Compound; System; Theory; Remark; Core-level Ir 4f7/2 binding energy (from the Fermi level, calibrated to one measured line) [eV]; Core-level Ir 4f7/2 binding-energy shift (relative to the substrate's own line) [eV]
bare Ir(111); "surface Ir atom (bonded to 9 Ir, and to 2 C of the adsorbate; level with the adsorbate-free surface's top heavy atom; one of 2 alike) beside intact adsorbed benzotriazole, coverage 0.98 per nm²"; RPBE ΔSCF on r2SCAN+rVV10 geometries; its lab check passed, but had no case like this; 60.51; -0.30